Relaxed structures from a DFT study of interstitial O near the interface of amorphous HfO2 on amorphous In2O3

They can include metastable forms and reference structures, such as a clean host or a free molecule. Learned potentials proposed many of the starting structures, and made any amorphous part.

A periodic cell (Hf40In52O159), relaxed in r2SCAN:
251
Lattice="11 0 0 0 11 0 0 0 26.2338" pbc="T T T"
O 7.613 3.628 0.005
Hf 5.712 5.359 0.324
Hf 7.815 7.97 0.291
In 1.839 5.548 0.447
O 3.957 6.308 0.427
O 0.91 0.868 0.546
O 10.636 4.543 0.503
O 9.651 7.077 0.47
In 9.688 0.196 0.69
O 7.577 0.896 0.787
O 2.523 3.617 0.921
O 5.552 9.345 1.069
O 2.494 9.752 1.118
In 0.593 2.856 1.436
In 3.698 8.113 1.359
In 5.554 0.422 1.534
O 6.717 6.844 1.534
O 3.621 1.337 1.629
O 8.618 9.409 1.627
In 10.907 8.453 1.855
O 9.771 1.912 1.986
In 7.799 2.844 2.043
O 1.706 7.216 1.969
O 5.443 4.601 2.143
In 9.933 5.557 2.342
In 1.999 0.224 2.511
O 5.966 2.078 2.689
In 4.067 3.113 2.754
O 0.823 4.757 2.832
O 8.185 4.712 3.037
O 0.199 10.143 3.113
O 1.182 1.979 3.336
In 7.459 9.421 3.325
In 6.11 6.163 3.433
O 4.271 7.478 3.351
O 10.106 7.327 3.47
O 5.567 10.336 3.464
In 2.183 6.405 3.812
In 10.1 1.468 4.096
O 8.104 2.097 4.07
O 3.312 4.548 4.158
O 7.213 7.689 4.315
O 2.675 10.623 4.521
In 6.277 1.067 4.697
O 4.265 2.096 4.69
In 1.358 3.652 4.654
In 4.242 9.113 4.814
O 7.99 10.609 4.918
O 10.3 3.371 5.102
In 0.826 9.659 5.123
In 8.119 3.89 5.164
O 2.265 8.066 5.205
O 6.219 5.189 5.299
In 9.013 7.442 5.366
O 1.202 5.646 5.574
O 10.665 0.401 5.758
In 4.694 3.807 5.851
O 8.921 5.554 6.031
In 3.178 0.948 6.184
O 6.628 2.617 6.228
O 5.093 10.837 6.23
O 1.776 2.566 6.419
O 10.38 8.749 6.358
O 4.657 8.029 6.592
In 8.913 10.294 6.74
In 10.674 4.842 6.868
In 2.594 6.733 6.924
In 6.032 6.443 7.13
O 7.712 8.097 7.058
O 4.149 5.318 7.215
O 4.174 2.418 7.517
In 0.265 1.595 7.554
O 1.872 10.895 7.62
O 9.853 3.141 7.83
In 6.04 1.533 7.927
In 5.679 9.476 7.883
O 1.492 5.011 8.09
O 7.384 10.864 8.122
O 10.095 0.044 8.397
O 1.595 7.712 8.437
In 2.894 3.634 8.61
O 7.193 5.261 8.592
O 9.852 6.023 8.58
In 0.455 9.399 8.6
O 4.692 0.018 9.044
In 8.222 7.3 9
O 6 7.767 9.045
O 1.492 2.137 9.391
In 9.037 4.073 9.47
In 2.699 0.382 9.649
In 0.686 6.161 9.589
O 9.647 8.819 9.65
O 6.472 2.368 9.757
In 8.631 10.873 10.037
O 4.043 4.399 10.094
In 6.065 4.431 10.157
O 1.434 9.949 10.442
O 10.755 4.533 10.594
O 9.402 1.831 10.676
O 6.66 10.029 10.875
In 5.53 0.846 10.952
O 7.956 7.332 11.145
In 0.389 2.624 11.194
In 5.732 8.006 11.152
O 7.924 4.291 11.28
O 3.638 7.417 11.259
O 3.555 1.185 11.411
O 0.647 7.055 11.429
O 5.806 5.889 11.706
In 9.789 8.211 11.72
O 2.001 4.184 11.946
In 2.068 8.588 11.893
In 3.749 5.399 11.985
O 9.047 10.206 12.068
In 8.336 2.572 12.43
O 6.779 1.192 12.533
In 0.285 5.306 12.736
In 7.699 5.886 12.718
O 0.935 1.407 12.884
O 10.259 3.536 13.01
In 2.968 2.41 13.079
O 4.607 3.674 13.135
O 5.877 8.633 13.214
O 0.247 8.96 13.211
In 7.194 10.25 13.203
O 9.587 6.714 13.302
In 10.394 10.84 13.518
O 3.152 9.076 13.587
O 9.222 1.479 14.07
O 7.273 3.513 14.165
O 4.039 6.062 14.178
O 1.629 3.766 14.458
O 0.894 6.331 14.52
O 3.638 1.058 14.619
O 6.803 6.036 14.583
Hf 0.117 2.544 14.7
Hf 4.551 8.081 14.741
Hf 5.47 4.324 14.801
O 8.917 9.272 14.774
In 2.247 10.459 14.82
Hf 10.52 7.806 14.955
O 6.907 0.302 15.158
O 0.475 0.459 15.265
Hf 2.468 5.452 15.502
Hf 7.935 2.205 15.614
O 9.679 3.593 15.699
O 1.13 8.762 15.691
O 6.185 8.402 15.89
O 3.663 3.865 15.982
O 3.859 9.748 16.074
Hf 4.933 0.621 16.167
O 5.917 2.6 16.245
O 9.32 6.504 16.236
O 3.34 7.173 16.32
Hf 7.211 6.842 16.442
Hf 8.155 10.102 16.533
O 9.107 0.893 16.652
O 0.861 2.387 16.716
O 5.745 5.392 16.71
O 10.16 9.682 17.166
Hf 9.41 4.707 17.303
Hf 2.263 8.515 17.342
O 1.729 5.048 17.356
Hf 0.053 0.656 17.484
O 8.024 3.237 17.504
O 6.252 10.687 17.474
O 3.687 1.176 17.637
Hf 2.57 3.08 17.622
O 7.974 8.369 17.742
O 1.642 10.417 17.831
Hf 6.237 3.999 17.995
O 0.668 7.469 18.131
O 7.68 5.627 18.253
O 4.404 3.435 18.567
O 10.607 4.431 18.822
Hf 9.963 8.6 18.846
O 8.414 10.398 18.905
O 1.482 1.592 19.04
O 10.046 1.534 19.117
Hf 6.553 9.666 19.125
O 3.185 8.986 19.19
Hf 2.938 0.122 19.348
Hf 1.227 5.786 19.334
O 5.869 7.802 19.352
O 2.115 3.844 19.621
O 3.174 6.185 19.608
O 9.067 7.156 19.94
O 4.97 10.718 19.909
Hf 0.227 2.886 20.141
O 6.16 4.428 20.097
Hf 7.162 6.364 20.212
O 10.512 9.878 20.288
Hf 8.914 0.567 20.485
Hf 4.086 3.66 20.514
Hf 4.038 7.633 20.492
O 7.203 1.78 20.646
O 0.528 7.382 20.625
O 3.665 1.694 20.809
O 7.157 10.209 21.111
O 0.291 4.865 21.211
O 1.94 10.697 21.217
O 8.449 5.08 21.298
O 9.558 2.459 21.44
Hf 5.618 0.759 21.54
O 5.489 6.615 21.485
Hf 0.871 9.04 21.724
Hf 9.928 6.479 21.808
Hf 7.455 3.47 21.865
O 1.065 2.417 22.001
O 3.183 4.69 21.992
O 7.823 7.526 22.032
O 2.822 8.047 22.058
O 5.371 2.835 22.182
O 9.301 0.069 22.441
O 10.04 8.46 22.632
O 4.229 10.886 22.696
Hf 2.459 1.037 22.769
Hf 8.053 9.473 22.889
Hf 1.334 4.387 23.01
O 6.451 4.784 23.188
O 0.735 6.446 23.177
Hf 10.209 1.725 23.334
Hf 6.429 6.82 23.374
O 6.105 8.858 23.489
O 6.74 0.373 23.55
Hf 4.447 4.357 23.605
O 8.228 2.882 23.659
O 0.791 0.537 23.831
O 2.966 2.796 23.783
O 1.155 8.978 23.84
O 9.348 6.162 23.899
O 4.524 6.416 23.925
Hf 2.625 7.278 24.008
O 10.843 3.548 24.099
O 2.492 5.176 24.527
Hf 4.949 10.27 24.487
Hf 10.502 7.763 24.659
O 3.096 0.428 24.812
O 8.586 8.773 24.761
O 3.473 8.893 25.039
O 9.257 1.079 25.068
Hf 7.312 1.692 25.127
In 9.21 4.5 25.124
O 6.98 6.447 25.331
O 4.956 3.77 25.483
Hf 1.652 10.19 25.49
O 1.261 7.254 25.627
O 5.382 0.978 25.67
In 3.471 2.224 25.855
O 6.143 9.212 25.968
O 10.801 9.479 26.186

A periodic cell (Hf40In52O159), relaxed in r2SCAN:
251
Lattice="11 0 0 0 11 0 0 0 26.2338" pbc="T T T"
O 7.635 3.695 0.001
O 5.2 9.192 0.207
Hf 5.717 5.371 0.336
Hf 7.837 7.976 0.301
In 1.845 5.549 0.418
O 3.946 6.281 0.435
O 10.697 4.571 0.507
O 9.639 7.083 0.537
O 0.932 0.876 0.559
In 9.739 0.232 0.688
O 6.525 9.585 0.729
O 7.657 1.02 0.799
O 2.562 3.624 0.943
O 2.491 9.724 1.099
In 3.689 8.084 1.39
In 5.63 0.419 1.513
In 0.64 2.873 1.465
O 6.687 6.888 1.547
O 3.675 1.312 1.623
O 8.812 9.428 1.681
In 10.915 8.49 1.879
O 9.823 1.955 1.999
O 1.697 7.199 1.964
In 7.831 2.872 2.052
O 5.479 4.596 2.148
In 9.97 5.579 2.359
In 2.044 0.214 2.5
O 5.998 2.075 2.702
In 4.095 3.102 2.756
O 0.833 4.74 2.866
O 8.214 4.733 3.047
O 0.251 10.167 3.143
O 4.293 7.475 3.347
In 7.518 9.411 3.285
O 5.594 10.28 3.346
O 1.246 1.973 3.35
In 6.148 6.157 3.442
O 10.179 7.326 3.521
In 2.162 6.391 3.814
In 10.149 1.469 4.086
O 8.146 2.089 4.069
O 3.338 4.542 4.16
O 7.258 7.691 4.3
O 2.711 10.609 4.517
In 6.301 1.049 4.674
O 4.288 2.08 4.689
In 1.397 3.638 4.677
In 4.267 9.099 4.802
O 7.967 10.59 4.916
O 10.336 3.355 5.124
In 0.859 9.657 5.14
In 8.153 3.873 5.173
O 2.282 8.053 5.202
O 6.246 5.178 5.303
In 9.038 7.436 5.38
O 1.231 5.631 5.593
O 10.673 0.399 5.759
In 4.721 3.793 5.845
O 8.943 5.543 6.038
In 3.207 0.927 6.18
O 6.653 2.596 6.219
O 5.113 10.788 6.175
O 1.808 2.55 6.441
O 10.397 8.756 6.38
O 4.668 8.001 6.585
In 8.93 10.31 6.724
In 10.694 4.832 6.878
In 2.623 6.723 6.926
In 6.049 6.424 7.133
O 7.715 8.074 7.059
O 4.169 5.293 7.22
O 4.206 2.396 7.509
In 0.277 1.587 7.554
O 1.883 10.87 7.599
O 9.862 3.131 7.837
In 6.074 1.53 7.926
In 5.7 9.457 7.862
O 1.508 4.991 8.1
O 7.397 10.852 8.111
O 10.106 0.036 8.397
O 1.609 7.694 8.435
In 2.911 3.607 8.595
O 7.206 5.244 8.598
O 9.867 6.019 8.587
In 0.454 9.376 8.584
O 4.705 0.004 9.015
In 8.229 7.29 9.002
O 6.005 7.755 9.043
O 1.504 2.113 9.388
In 9.043 4.072 9.47
In 2.709 0.355 9.632
In 0.705 6.144 9.593
O 9.648 8.812 9.652
O 6.488 2.354 9.761
In 8.641 10.857 10.036
O 4.049 4.369 10.095
In 6.071 4.417 10.158
O 1.438 9.929 10.426
O 10.763 4.515 10.594
O 9.406 1.81 10.68
In 5.534 0.829 10.941
O 6.662 10.017 10.867
O 7.955 7.318 11.146
In 5.733 7.993 11.147
In 0.392 2.603 11.187
O 7.928 4.28 11.28
O 3.637 7.402 11.257
O 3.559 1.159 11.4
O 0.648 7.04 11.432
O 5.806 5.876 11.706
In 9.788 8.198 11.718
O 2.005 4.165 11.942
In 2.066 8.576 11.885
In 3.75 5.383 11.979
O 9.039 10.191 12.073
In 8.333 2.558 12.425
O 6.77 1.183 12.532
In 0.287 5.287 12.733
In 7.697 5.871 12.722
O 0.936 1.393 12.886
O 10.257 3.521 13.006
In 2.968 2.395 13.065
O 4.602 3.663 13.137
O 5.87 8.626 13.209
O 0.241 8.95 13.204
In 7.185 10.243 13.203
O 9.584 6.7 13.301
In 10.38 10.824 13.528
O 3.143 9.069 13.582
O 9.213 1.47 14.07
O 7.268 3.511 14.16
O 4.037 6.053 14.176
O 1.621 3.764 14.454
O 0.892 6.326 14.512
O 3.631 1.053 14.614
O 6.799 6.032 14.587
Hf 0.112 2.537 14.696
Hf 4.543 8.075 14.736
Hf 5.464 4.319 14.8
O 8.917 9.268 14.785
In 2.236 10.457 14.807
Hf 10.51 7.79 14.946
O 6.897 0.295 15.16
O 0.465 0.455 15.267
Hf 2.461 5.446 15.498
Hf 7.925 2.201 15.61
O 9.671 3.584 15.695
O 1.108 8.765 15.686
O 6.173 8.399 15.888
O 3.655 3.861 15.984
O 3.843 9.746 16.068
Hf 4.923 0.617 16.165
O 5.907 2.597 16.241
O 9.309 6.498 16.231
O 3.325 7.173 16.311
Hf 7.201 6.843 16.446
Hf 8.145 10.101 16.541
O 9.094 0.894 16.654
O 0.856 2.385 16.714
O 5.734 5.391 16.712
O 10.148 9.696 17.19
Hf 9.397 4.702 17.294
O 1.715 5.045 17.349
Hf 2.249 8.519 17.328
Hf 0.043 0.656 17.486
O 8.009 3.236 17.5
O 6.233 10.678 17.477
O 3.679 1.175 17.637
Hf 2.561 3.08 17.62
O 7.974 8.368 17.741
O 1.631 10.42 17.831
Hf 6.226 4.001 17.998
O 0.653 7.466 18.116
O 7.669 5.627 18.259
O 4.397 3.428 18.571
O 10.593 4.43 18.814
Hf 9.959 8.593 18.854
O 8.384 10.405 18.918
O 1.472 1.594 19.041
O 10.033 1.536 19.116
Hf 6.532 9.67 19.135
O 3.18 8.997 19.169
Hf 2.927 0.126 19.346
Hf 1.208 5.787 19.322
O 5.853 7.801 19.334
O 2.106 3.848 19.618
O 3.152 6.194 19.582
O 4.956 10.72 19.926
O 9.026 7.179 19.96
Hf 0.216 2.889 20.135
O 6.141 4.439 20.104
Hf 7.137 6.375 20.216
O 10.497 9.897 20.279
Hf 8.902 0.573 20.486
Hf 4.076 3.657 20.516
Hf 4.012 7.639 20.466
O 0.481 7.399 20.599
O 7.19 1.782 20.66
O 3.658 1.694 20.825
O 7.129 10.202 21.141
O 0.275 4.871 21.197
O 1.934 10.704 21.215
O 8.426 5.099 21.313
O 9.55 2.467 21.433
O 5.463 6.648 21.485
Hf 5.611 0.76 21.56
Hf 0.843 9.059 21.706
Hf 9.908 6.488 21.814
Hf 7.441 3.48 21.874
O 1.059 2.421 21.995
O 3.178 4.705 21.982
O 2.779 8.053 22.011
O 7.777 7.556 22.054
O 5.365 2.846 22.192
O 9.3 0.075 22.441
O 10.003 8.466 22.623
O 4.226 10.884 22.727
Hf 2.467 1.047 22.772
Hf 8.044 9.492 22.918
Hf 1.328 4.389 22.99
O 0.716 6.444 23.146
O 6.44 4.798 23.209
Hf 10.217 1.733 23.323
Hf 6.397 6.828 23.378
O 6.741 0.381 23.563
Hf 4.43 4.366 23.611
O 8.238 2.9 23.651
O 6.145 8.862 23.687
O 0.802 0.546 23.828
O 2.966 2.805 23.776
O 1.095 8.986 23.805
O 9.335 6.191 23.923
O 4.489 6.432 23.907
Hf 2.587 7.282 23.958
O 10.845 3.557 24.092
O 2.476 5.173 24.514
Hf 4.946 10.287 24.532
Hf 10.498 7.803 24.658
O 3.107 0.465 24.842
O 8.601 8.82 24.803
O 3.377 8.934 24.891
O 9.277 1.091 25.053
Hf 7.343 1.735 25.13
In 9.255 4.525 25.143
O 6.937 6.526 25.347
O 4.964 3.781 25.485
Hf 1.661 10.184 25.461
O 1.249 7.255 25.599
O 5.432 0.994 25.683
In 3.49 2.236 25.87
O 10.829 9.483 26.167

A periodic cell (Hf40In52O159, charge +2), relaxed in HSE06:
251
Lattice="11 0 0 0 11 0 0 0 26.2338" pbc="T T T"
O 1.229 1.897 0.108
Hf 7.766 8.209 0.235
O 5.86 9.541 0.232
Hf 5.496 5.505 0.302
O 9.504 7.171 0.382
In 9.665 0.187 0.522
In 1.923 5.769 0.525
O 1.099 0.561 0.617
O 10.827 4.78 0.606
O 7.65 0.971 0.703
O 3.946 6.635 0.675
O 1.989 9.166 1.046
O 2.628 3.911 1.249
In 5.725 0.435 1.405
O 8.716 9.534 1.594
O 3.782 1.436 1.655
In 0.613 3.128 1.714
In 4.716 8.341 1.684
O 3.124 9.701 1.723
O 6.651 7.404 1.812
O 9.897 1.802 1.862
In 10.961 8.642 1.926
In 8.021 2.93 2.034
O 5.565 4.746 2.126
O 1.148 6.812 2.32
In 10.076 5.833 2.407
In 2.211 0.349 2.663
O 6.206 2.08 2.705
In 4.186 3.271 2.707
O 8.252 4.921 2.673
O 5.763 10.098 3.138
O 0.362 10.247 3.29
O 0.074 4.304 3.364
In 6.628 6.01 3.448
O 9.717 7.679 3.447
In 7.699 9.132 3.354
O 1.232 1.982 3.477
O 4.342 7.576 3.61
In 10.173 1.068 3.844
In 2.444 6.656 3.976
O 8.544 2.359 4.14
O 3.324 4.705 4.129
In 6.495 1.103 4.535
O 4.297 2.323 4.596
O 7.233 7.618 4.644
O 2.853 10.685 4.574
In 1.49 3.797 4.74
O 8.211 10.681 4.683
In 4.446 9.248 4.953
O 6.528 5.084 5.356
In 1.08 9.829 5.438
In 9.19 7.349 5.537
O 2.414 8.183 5.469
In 8.313 3.721 5.676
O 1.324 5.721 5.705
O 10.682 0.505 5.753
In 4.811 3.937 5.805
O 9.485 5.363 5.799
O 5.26 0.083 5.957
In 3.277 1.131 6.062
O 6.712 2.512 6.156
O 1.701 2.674 6.448
O 10.467 8.819 6.416
In 9.021 10.397 6.625
O 4.937 8.331 6.757
In 6.181 6.624 6.919
O 4.379 5.529 7.072
In 2.692 6.765 7.099
O 7.921 7.804 7.209
In 10.874 4.959 7.291
O 1.962 10.954 7.347
O 4.244 2.543 7.402
O 9.724 3.062 7.352
In 0.312 1.505 7.551
In 5.998 1.362 7.698
O 7.471 10.796 7.968
O 1.776 5.032 8.233
In 5.911 9.344 8.319
O 10.194 10.901 8.386
O 10.322 6.589 8.509
O 7.483 5.013 8.571
In 2.922 3.44 8.684
O 1.838 7.7 8.691
In 0.193 8.916 8.652
O 4.643 0.015 8.808
In 8.338 6.993 9.142
O 6.087 7.403 9.114
In 8.735 3.379 9.31
O 1.508 2.001 9.364
In 2.613 0.142 9.464
O 6.62 2.306 9.484
O 10.593 4.206 9.754
O 9.465 8.784 9.808
In 0.919 5.979 9.879
In 8.665 10.743 9.983
In 6.089 4.47 10.057
O 4.109 4.105 10.186
O 1.329 9.842 10.364
O 6.567 9.873 10.4
O 9.324 1.722 10.593
In 5.591 0.753 10.673
In 0.343 2.822 11.11
O 3.624 0.92 11.197
O 7.921 7.16 11.244
In 5.713 7.809 11.175
O 7.849 4.149 11.25
O 3.581 7.325 11.274
O 1.67 4.715 11.531
O 0.449 7.12 11.525
O 5.756 5.741 11.739
In 2.003 8.548 11.832
In 9.631 8.199 11.893
In 3.684 5.314 11.977
O 8.848 10.199 12.097
O 6.674 1.046 12.363
In 8.214 2.472 12.377
O 1.094 1.719 12.764
O 10.196 3.659 12.8
In 7.7 5.684 12.769
In 3.167 2.012 12.879
In 0.228 5.479 13.033
O 5.743 8.672 13.103
O 4.349 3.625 13.15
O 0.108 9.002 13.335
In 7.055 10.22 13.303
O 9.48 6.706 13.463
O 3.044 9.042 13.536
In 10.115 10.756 13.687
O 9.222 1.576 13.986
O 7.135 3.398 14.099
O 3.981 6.053 14.189
O 1.427 4.103 14.316
Hf 0.126 2.639 14.536
O 3.654 0.935 14.562
O 6.741 5.913 14.592
Hf 4.448 8.087 14.717
O 8.711 9.344 14.682
Hf 5.349 4.279 14.807
O 0.79 6.512 14.796
In 2.183 10.422 14.783
O 6.848 0.345 15.145
O 0.459 0.542 15.116
Hf 10.431 7.963 15.178
Hf 7.91 2.218 15.606
O 9.632 3.598 15.634
Hf 2.411 5.507 15.554
O 6.158 8.388 15.751
O 1.14 8.889 15.75
O 3.542 3.834 15.935
O 3.81 9.75 16.062
Hf 4.869 0.612 16.197
O 5.866 2.603 16.245
O 9.181 6.504 16.298
O 3.303 7.222 16.324
Hf 7.098 6.799 16.439
Hf 8.017 10.064 16.525
O 9.106 0.802 16.559
O 0.877 2.44 16.572
O 5.644 5.338 16.704
O 9.963 9.304 16.902
Hf 9.355 4.702 17.28
Hf 0.064 0.79 17.398
O 1.732 5.061 17.403
Hf 2.226 8.552 17.387
O 7.987 3.216 17.468
O 6.186 10.687 17.47
O 3.608 1.163 17.619
Hf 2.534 3.117 17.647
O 7.737 8.349 17.766
O 1.466 10.425 17.908
Hf 6.192 3.978 18.007
O 0.625 7.485 18.135
O 7.596 5.59 18.25
O 4.358 3.423 18.575
O 10.578 4.437 18.784
Hf 9.855 8.582 18.805
O 8.416 10.363 18.805
O 1.453 1.683 18.946
O 10.037 1.545 19.031
Hf 6.506 9.659 19.131
O 3.133 9.034 19.211
Hf 2.876 0.153 19.383
Hf 1.176 5.809 19.364
O 5.79 7.826 19.423
O 3.118 6.232 19.608
O 2.087 3.88 19.663
O 8.998 7.163 19.917
O 4.919 10.731 19.913
Hf 0.194 2.917 20.136
O 6.079 4.46 20.096
Hf 7.091 6.379 20.235
O 10.442 9.867 20.227
Hf 8.894 0.58 20.419
Hf 4.032 3.682 20.533
Hf 3.985 7.649 20.523
O 7.165 1.788 20.625
O 0.453 7.379 20.648
O 3.619 1.706 20.811
O 7.142 10.225 21.053
O 0.237 4.87 21.201
O 1.885 10.736 21.207
O 9.561 2.436 21.345
O 8.37 5.11 21.315
Hf 5.579 0.767 21.541
O 5.428 6.625 21.561
Hf 0.781 9.076 21.681
Hf 9.858 6.493 21.835
Hf 7.384 3.479 21.854
O 1.039 2.442 22.02
O 3.155 4.723 22.032
O 7.748 7.552 22.024
O 2.734 8.035 22.04
O 5.324 2.858 22.17
O 9.292 0.08 22.357
O 9.962 8.47 22.623
O 4.217 10.93 22.744
Hf 2.456 1.057 22.812
Hf 7.994 9.526 22.865
Hf 1.281 4.404 23.034
O 0.604 6.395 23.217
Hf 10.201 1.737 23.268
O 6.421 4.758 23.291
Hf 6.434 6.8 23.424
O 6.729 0.313 23.515
O 8.207 2.773 23.504
Hf 4.399 4.36 23.64
O 6.111 8.829 23.633
O 0.795 0.496 23.796
O 2.949 2.807 23.825
O 1.077 8.929 23.755
O 9.175 6.231 23.94
Hf 2.584 7.276 23.974
O 10.753 3.592 24.074
O 4.523 6.395 24.058
O 2.449 5.202 24.561
Hf 4.988 10.315 24.566
Hf 10.426 7.804 24.676
O 8.556 8.954 24.767
O 3.104 0.409 24.909
O 3.443 8.916 24.88
O 9.277 1.065 24.958
Hf 7.354 1.772 25.07
In 9.376 4.649 25.281
Hf 1.704 10.03 25.356
O 6.826 6.63 25.508
O 5.412 1.163 25.583
O 4.82 3.901 25.595
O 1.231 7.322 25.592
In 3.35 2.287 25.936
O 10.791 9.488 26.121
O 7.824 3.583 26.157

A periodic cell (Hf40In52O159, charge +2), relaxed in HSE06:
251
Lattice="11 0 0 0 11 0 0 0 26.2338" pbc="T T T"
O 1.255 1.864 0.113
O 10.927 9.433 0.068
Hf 7.769 8.17 0.207
O 5.868 9.518 0.208
O 9.49 7.099 0.326
Hf 5.602 5.454 0.35
In 9.685 0.139 0.546
In 1.982 5.73 0.484
O 1.095 0.526 0.603
O 10.875 4.76 0.551
O 4.002 6.528 0.643
O 7.666 0.94 0.703
O 2.921 9.328 0.896
O 2.648 3.851 1.247
In 5.736 0.401 1.394
In 4.67 8.317 1.61
O 8.67 9.483 1.589
O 3.761 1.333 1.67
In 0.605 3.115 1.695
O 6.595 7.294 1.717
O 9.884 1.798 1.866
In 8.007 2.921 2.028
In 0.032 8.668 2.071
O 2.172 9.37 2.116
O 5.591 4.675 2.176
In 10.097 5.838 2.322
O 1.167 6.778 2.258
O 8.267 4.931 2.579
In 2.157 0.366 2.68
O 6.197 2.036 2.688
In 4.161 3.242 2.704
O 5.674 10.025 3.07
O 0.052 4.309 3.33
In 7.647 9.194 3.349
In 6.675 5.996 3.424
O 9.771 7.639 3.447
O 0.184 10.305 3.433
O 1.212 2.004 3.486
O 4.278 7.631 3.545
In 10.127 1.131 3.882
In 2.422 6.687 3.946
O 3.3 4.721 4.124
O 8.497 2.416 4.155
In 6.46 1.177 4.569
O 4.313 2.347 4.599
O 7.253 7.63 4.583
O 2.811 10.737 4.594
In 1.453 3.835 4.729
O 8.125 10.72 4.699
In 4.39 9.283 4.915
O 6.515 5.118 5.351
O 2.377 8.22 5.449
In 9.199 7.371 5.512
In 1.036 9.886 5.467
In 8.289 3.754 5.726
O 1.295 5.757 5.69
O 10.606 0.577 5.805
In 4.773 3.994 5.789
O 9.474 5.383 5.792
O 5.227 0.12 5.957
In 3.25 1.172 6.072
O 6.688 2.559 6.193
O 1.669 2.708 6.443
O 10.435 8.857 6.429
In 8.98 10.426 6.636
O 4.926 8.378 6.715
In 6.157 6.67 6.895
O 4.354 5.584 7.052
In 2.657 6.806 7.078
O 7.912 7.816 7.174
In 10.861 4.993 7.285
O 4.215 2.591 7.396
O 9.704 3.107 7.378
O 1.927 10.989 7.355
In 0.281 1.544 7.574
In 5.961 1.401 7.718
O 7.434 10.826 7.977
O 1.76 5.066 8.225
In 5.867 9.384 8.305
O 10.165 10.929 8.408
O 10.304 6.608 8.511
O 7.472 5.029 8.584
In 2.898 3.473 8.69
O 1.815 7.735 8.68
In 0.169 8.95 8.658
O 4.609 0.049 8.813
In 8.315 7.021 9.123
O 6.071 7.444 9.087
In 8.73 3.418 9.337
O 1.49 2.03 9.372
In 2.584 0.168 9.478
O 6.587 2.326 9.508
O 10.589 4.235 9.78
O 9.437 8.803 9.801
In 0.908 6.005 9.877
In 8.64 10.767 9.989
In 6.073 4.481 10.062
O 4.09 4.135 10.185
O 1.307 9.864 10.375
O 6.533 9.893 10.401
O 9.306 1.749 10.603
In 5.567 0.773 10.691
In 0.334 2.842 11.125
O 3.601 0.943 11.211
O 7.904 7.185 11.232
In 5.697 7.838 11.16
O 7.832 4.167 11.268
O 3.566 7.349 11.265
O 1.665 4.737 11.537
O 0.438 7.138 11.523
O 5.742 5.77 11.726
In 1.99 8.568 11.84
In 9.621 8.215 11.883
In 3.675 5.338 11.982
O 8.842 10.214 12.095
O 6.669 1.053 12.371
In 8.203 2.488 12.391
O 1.082 1.725 12.768
O 10.189 3.672 12.813
In 7.684 5.719 12.759
In 3.153 2.035 12.898
In 0.219 5.49 13.031
O 4.354 3.638 13.145
O 5.744 8.677 13.104
O 0.109 9.013 13.328
In 7.054 10.227 13.307
O 9.472 6.725 13.456
O 3.046 9.053 13.537
In 10.12 10.769 13.679
O 9.222 1.583 13.991
O 7.128 3.393 14.114
O 3.975 6.06 14.184
O 1.432 4.102 14.312
Hf 0.124 2.646 14.544
O 3.656 0.948 14.571
O 6.735 5.917 14.587
Hf 4.45 8.091 14.715
O 8.715 9.354 14.677
Hf 5.35 4.28 14.81
O 0.786 6.513 14.793
In 2.188 10.431 14.789
O 0.461 0.547 15.117
O 6.851 0.348 15.15
Hf 10.429 7.971 15.171
Hf 7.913 2.22 15.617
O 9.634 3.602 15.642
Hf 2.409 5.509 15.553
O 1.144 8.888 15.742
O 6.162 8.389 15.751
O 3.545 3.839 15.936
O 3.816 9.753 16.061
Hf 4.877 0.609 16.202
O 5.87 2.602 16.259
O 9.185 6.503 16.294
O 3.304 7.222 16.321
Hf 7.103 6.8 16.436
Hf 8.025 10.065 16.524
O 9.113 0.802 16.564
O 0.882 2.443 16.576
O 5.652 5.337 16.704
O 9.969 9.298 16.894
Hf 9.362 4.704 17.29
Hf 0.071 0.794 17.402
O 1.73 5.059 17.402
Hf 2.225 8.55 17.383
O 7.997 3.215 17.478
O 6.197 10.684 17.475
O 3.618 1.163 17.624
Hf 2.54 3.121 17.652
O 7.752 8.348 17.761
O 1.47 10.426 17.904
Hf 6.198 3.974 18.007
O 0.631 7.484 18.14
O 7.603 5.589 18.246
O 4.363 3.427 18.576
O 10.583 4.433 18.797
Hf 9.86 8.576 18.799
O 8.434 10.358 18.805
O 1.464 1.682 18.948
O 10.05 1.539 19.041
Hf 6.526 9.652 19.134
O 3.148 9.038 19.192
Hf 2.89 0.151 19.381
Hf 1.183 5.804 19.369
O 5.807 7.818 19.4
O 3.124 6.234 19.592
O 2.098 3.88 19.668
O 9.012 7.154 19.911
O 4.937 10.716 19.915
Hf 0.208 2.909 20.147
O 6.095 4.444 20.096
Hf 7.107 6.367 20.226
O 10.453 9.853 20.229
Hf 8.915 0.565 20.429
Hf 4.049 3.67 20.539
Hf 3.996 7.653 20.495
O 7.19 1.775 20.627
O 0.463 7.362 20.659
O 3.641 1.695 20.801
O 7.169 10.208 21.064
O 0.253 4.855 21.22
O 1.899 10.727 21.206
O 8.388 5.093 21.304
O 9.582 2.417 21.361
Hf 5.6 0.757 21.534
O 5.44 6.626 21.527
Hf 0.791 9.068 21.685
Hf 9.873 6.477 21.837
Hf 7.409 3.463 21.86
O 1.062 2.422 22.027
O 3.17 4.7 22.041
O 7.769 7.531 22.023
O 2.732 8.035 22.005
O 5.344 2.838 22.172
O 9.322 0.059 22.367
O 9.982 8.443 22.631
O 4.245 10.919 22.733
Hf 2.472 1.028 22.822
Hf 8.042 9.496 22.876
Hf 1.3 4.374 23.043
O 0.639 6.383 23.244
Hf 10.231 1.711 23.286
O 6.435 4.742 23.276
Hf 6.42 6.782 23.395
O 6.756 0.306 23.527
O 8.231 2.761 23.519
Hf 4.419 4.333 23.656
O 6.188 8.815 23.663
O 0.818 0.474 23.808
O 2.968 2.781 23.834
O 1.082 8.929 23.763
O 9.225 6.209 23.925
Hf 2.605 7.251 23.93
O 4.512 6.38 23.979
O 10.77 3.57 24.077
Hf 5.026 10.306 24.55
O 2.465 5.175 24.572
Hf 10.467 7.761 24.7
O 3.503 8.894 24.751
O 8.662 8.983 24.801
O 3.126 0.375 24.902
O 9.309 1.045 24.985
Hf 7.377 1.744 25.073
In 9.375 4.629 25.268
Hf 1.778 9.958 25.381
O 6.846 6.598 25.451
O 5.421 1.159 25.591
O 4.849 3.889 25.608
O 1.335 7.385 25.615
In 3.375 2.249 25.942
O 7.804 3.584 26.153
